Calculated properties

Calculations on Ag2BeGeTe3Se (space group P1) (constrained to the BeAg2SnTe3Se lattice) with PET-OMAD-S (machine-learned potential) (remark: without LO-TO splitting) yield a highest phonon wavenumber at q = 0 (without LO–TO splitting) of 421 cm-1.